Calculated properties

HSE06+SOC run on ZrS3 (zirconium trisulphide) (P21/m, #11), negative charge carriers (e⁻) finished: highest power factor over relaxation time (300 K) = 7.3 ×10¹⁰ W/(m K² s), highest power factor over relaxation time (600 K) = 15 ×10¹⁰ W/(m K² s), highest power factor over relaxation time (900 K) = 24 ×10¹⁰ W/(m K² s)
r2SCAN+U run on Ba2CoPdO6 (C2/m) (remark: has imaginary modes; may be too low, without LO-TO splitting) finished: highest phonon frequency = 666 cm-1
r2SCAN+U run on spinel cobalt rhodium oxide, at 300 K finished: lattice thermal conductivity = 67 W/(m K), isotopically pure lattice thermal conductivity = 67 W/(m K), lattice thermal conductivity in 100 nm grains = 25 W/(m K), lattice thermal diffusivity = 24 mm²/s, isochoric heat capacity = 2.78 MJ/(m³ K), heat capacity weighted anharmonic linewidth percent of frequency = 0.31
PBEsol run on Sc5Ge4 (Pnma, #62) finished: superconducting temperature at other mu star (0.10) = 0.63 K, superconducting temperature at other mu star (0.16) = 0.00 K
HSE06 run on Cd2GeSiAs4 (I-4, #82) finished: electronic permittivity = 11.4, refractive index = 3.38, birefringence = 0.023, reflectance below the gap = 0.296, electronic polarisability = 36.0 Å³ per formula unit
r2SCAN run on Sc3RhAl3Si2 (P-62m, #189) finished: superconducting temperature at other mu star (0.10) = 0.00 K, superconducting temperature at other mu star (0.16) = 0.00 K
r2SCAN run on Sr3MgSi2O8 (tristrontium magnesium disilicate) (C2/c, #15), at 600 K finished: frequency below which heat is carried in 100 nm grains (50%) = 92 cm-1, frequency below which heat is carried in 100 nm grains (90%) = 412 cm-1
r2SCAN run on ZnMoO4 (zinc molybdenum oxide) (P21/c, #14) finished: rms displacement at 298 K (O, a) = 0.130 Å, rms displacement at 298 K (O, b) = 0.122 Å, rms displacement at 298 K (O, c) = 0.141 Å